Calculated properties

According to r2SCAN+U, triclinic Ir₂Mn₂LaCa₃O₁₂ (P1, triclinic) has a product of resistivity and electron mean free path along the least favourable axis of 133 ×10⁻¹⁶ Ω m² and a spin polarization P of the electric current of 100 %.
According to r²SCAN, orthorhombic Ti₃NTe (Cmcm, orthorhombic) has a N(E_F) including spin-orbit coupling of 0.77 per eV per atom.
At the r²SCAN level, hemimorphite (Zn₄Si₂O₇(OH)₂·H₂O) shows a main component V_zz of the EFG tensor at Zn of -2.27 ×10²¹ V/m², a zinc electric field gradient (EFG) asymmetry parameter of 0.47, an abs(C_Q) for Zn of 6.69 MHz, a highest Zn NQR frequency of 1.93 MHz, a main component V_zz of the EFG tensor at Si of 1.37 ×10²¹ V/m² and a silicon electric field gradient (EFG) asymmetry parameter of 0.01.
According to r²SCAN, Ni3GaAl2 (P4/mmm) has an average interband dielectric loss factor ε″ over the 800–2500 nm band of 3.6.
According to r2SCAN+U, Fe2In2O7 (Fd-3m) has a nearest-neighbour Fe–O distance of 1.92 Å and a nearest-neighbour In–O distance of 2.13 Å.
According to r²SCAN, monoclinic MgCaSi (P2₁/m, monoclinic) has a density of states effective mass for electrons of 0.42 m₀, an effective density of states for electrons at T = 300 K of 6.9e+18 per cm³, an energy separation to the next conduction band of 0.34 eV, a m_h* of 0.37 m₀, a valence-band density-of-states effective mass of 0.51 m₀ and a valence band effective density of states N_v at 300 K of 9.1e+18 per cm³.
According to r²SCAN, orthorhombic BiAg₅ (Cmmm, orthorhombic) has an elastic modulus c11 of 104 GPa, an elastic modulus c12 of 75.6 GPa, an elastic modulus c13 of 78.3 GPa, an elastic modulus c22 of 97.8 GPa, an elastic modulus c23 of 75.7 GPa and an elastic modulus c33 of 103 GPa.
At the r²SCAN level, Y2IrAu3Al4 (P-4m2) shows a main component V_zz of the EFG tensor at Y of 3.03 ×10²¹ V/m² and an yttrium electric field gradient (EFG) asymmetry parameter of 0.56.
At the r²SCAN level, ReIr2 (Cmcm) shows an Ir–Ir nearest-neighbor distance of 2.68 Å and a nearest-neighbour Re–Ir distance of 2.71 Å.
According to r²SCAN, Sc3Te2Se (C2/m) has an absorption cross section per unit volume of a small sphere in water from 400 to 700 nm of 19 μm²/μm³ and an absorption cross section per unit volume of a small sphere in water from 700 to 1350 nm of 12 μm²/μm³.
At the r²SCAN level, ABW-type AlRbSiO₄ shows an E(VB) − E(VB−1) of 0.00 eV.
According to r2SCAN+rVV10, trigonal ordered Cs₁.₅Rb₀.₅NaAs (P3m1, trigonal) has an energy above hull (E_hull) of 3 meV per atom, a cohesive energy of the solid of 1.93 eV per atom and a density ρ of 3.71 g cm⁻³.
At the r²SCAN level, orthorhombic TaHo₂LaO₇ (Cmcm, orthorhombic) (remark: 4f levels left out) shows an energy above hull (E_hull) of 0.0 meV per atom, a density ρ of 8.45 g cm⁻³ and a spin-orbit-corrected formation energy per atom of -3.737 eV per atom.
At the r2SCAN+rVV10 level, CsTbZnSe3 (Cmcm) shows an elastic modulus c44 of 9.8 GPa, an elastic modulus c55 of 24.9 GPa and an elastic modulus c66 of 17.9 GPa.
At the r2SCAN+U+rVV10 level, NaW6CCl18 (P1) shows a valence band effective density of states N_v at 300 K of 3.7e+20 per cm³, a VB1–VB2 splitting in the spin channel of the VBM of 0.02 eV and an energy separation between the spin-up and spin-down valence-band maxima of 0.17 eV.
According to r2SCAN+rVV10, monoclinic ZrTl₂Te₃ (P2₁/m, monoclinic) has a 6s orbital population per Tl atom (occupied states) of 1.9, a centroid of the occupied Tl 6s PDOS (E_VBM = 0) of -5.39 eV, a 6p orbital population per Tl atom (occupied states) of 1.1, a 4d orbital population per Zr atom (occupied states) of 2.8, a centroid of the occupied Zr 4d PDOS (E_VBM = 0) of -2.94 eV and a 5s orbital population per Te atom (occupied states) of 1.7.